MACE-MPA-0 (machine-learned potential) gives Ag₂Al₂Ba (I4/mmm) a B0 of 38 GPa.
DFT (LDA) predicts that Cu₂MnZn₂Zr (Imm2) has a B0 of 150 GPa.